Simulation summary

## monoclinic RbBaScSi<sub>3</sub>O<sub>9</sub> (P2<sub>1</sub>/c, #14)
DFT-r2SCAN results
quadrupole coupling size (Ba): 99.7 MHz
highest NQR line (Ba): 51.1 MHz
field gradient Vzz (Sc): -1.11 ×10²¹ V/m²
field gradient's asymmetry (Sc): 0.16
quadrupole coupling size (Sc): 5.89 MHz
highest NQR line (Sc): 1.26 MHz

## tetragonal SrCuF<sub>4</sub> (I4/mcm, #140)
DFT-r2SCAN results
quadrupole coupling size (Cu): 68.8 MHz
highest NQR line (Cu): 34.4 MHz
field gradient Vzz (F): 8.70 ×10²¹ V/m²
field gradient's asymmetry (F): 0.32

## rhombohedral LaInPO (R-3m, #166)
DFT-r2SCAN results
quadrupole coupling size (O): 0.500 MHz
highest NQR line (O): 0.150 MHz

## monoclinic Cs<sub>2</sub>La<sub>2</sub>CeO<sub>6</sub> (C2/m, #12)
DFT-r2SCAN results
quadrupole coupling size (La): 123 MHz
highest NQR line (La): 26.3 MHz
field gradient Vzz (Ce): 25.4 ×10²¹ V/m²
field gradient's asymmetry (Ce): 0.06

## tetragonal KMgSb (P4/nmm, #129)
r2SCAN+rVV10 results
quadrupole coupling size (Mg): 1.13 MHz
highest NQR line (Mg): 0.338 MHz
field gradient Vzz (Sb): 1.37 ×10²¹ V/m²
field gradient's asymmetry (Sb): 0.00
quadrupole coupling size (Sb): 18.0 MHz
highest NQR line (Sb): 5.41 MHz

## Sc3CoPd (Fmmm)
DFT-r2SCAN results
quadrupole coupling size (Pd): 150 MHz
highest NQR line (Pd): 43.8 MHz

## CaCuAlGe2 (I-4m2)
DFT-r2SCAN results
quadrupole coupling size (Cu): 7.21 MHz
highest NQR line (Cu): 3.61 MHz
field gradient Vzz (Al): -0.74 ×10²¹ V/m²
field gradient's asymmetry (Al): 0.00
quadrupole coupling size (Al): 2.62 MHz
highest NQR line (Al): 0.787 MHz

## rhombohedral K<sub>2</sub>Ta<sub>3</sub>WO<sub>12</sub> (R-3m, #166)
DFT-r2SCAN results
quadrupole coupling size (Ta): 501 MHz
highest NQR line (Ta): 107 MHz
field gradient Vzz (W): -3.69 ×10²¹ V/m²
field gradient's asymmetry (W): 0.00

## monoclinic C<sub>7</sub>H<sub>5</sub>CuN<sub>4</sub>S (P2<sub>1</sub>/c, #14)
r2SCAN+rVV10 results
quadrupole coupling size (S): 36.9 MHz
highest NQR line (S): 19.4 MHz

## tetragonal Ba<sub>2</sub>ZnGa<sub>4</sub>Ge<sub>3</sub> (P-4m2, #115)
DFT-r2SCAN results
quadrupole coupling size (Zn): 10.5 MHz
highest NQR line (Zn): 3.16 MHz

## hexagonal PaCoGeH (P-6m2, #187)
DFT-r2SCAN results
quadrupole coupling size (Ge): 12.0 MHz
highest NQR line (Ge): 1.99 MHz
field gradient Vzz (H): 0.16 ×10²¹ V/m²
field gradient's asymmetry (H): 0.05
quadrupole coupling size (H): 0.011 MHz
highest NQR line (H): 0.009 MHz

## rhombohedral Cs<sub>2</sub>ScU<sub>3</sub>O<sub>12</sub> (R-3m, #166)
DFT-r2SCAN results
quadrupole coupling size (Sc): 5.35 MHz
highest NQR line (Sc): 1.15 MHz